Calculated properties

[r2SCAN+rVV10] short-circuited Zr/wz-ZnO/Zr heterostructure with all layers (0001)-oriented, 8 cation planes thick, hcp Zr strained to fit the film, single domain, at the interface that the polarization points toward (remark: not checked against measurements; an interface reacted): number of contacts from film O to electrode Zr, normalized by interface area = 66.5 per nm², shortest distance from a film oxygen atom to an electrode zirconium atom = 2.29 Å, mean interfacial bond length between film O and electrode Zr = 2.30 Å, number of contacts from film Zn to electrode Zr, normalized by interface area = 33.3 per nm², shortest distance from a film zinc atom to an electrode zirconium atom = 2.81 Å, mean interfacial bond length between film Zn and electrode Zr = 2.82 Å